monoclinic hafnium dioxide, N_i–Ta_Hf center, charge -3, spin 1/2, about C1 symmetry, nucleus: Hf with 7 O at 2.04 to 2.65 Å and 1 N at 2.14 Å, 3.02 Å from the atom with the most spin by PBEsol on HSE06 geometries (remark: hardly checked against measurements for such a metal; the isotropic part lacks core polarization) → isotropic hyperfine coupling constant of ¹⁷⁷Hf -9.82 MHz, dipolar ¹⁷⁷Hf hyperfine coupling constant T (A∥ = a_iso + 2T) -1.69 MHz